DFT results

Crystal	Space group	System	Functional	Remark	Density of states within about 0.2 eV of the Fermi level [states/eV per atom]
CeP2	P21/c, no. 14	(010) surface plane, t_film = 6.2 Å	PBEsol	doubtful	2.162
TiNbMo4Ru2	R-3m, no. 166	(11-20) surface plane, t_film = 6.6 Å	HSE06	-	0.766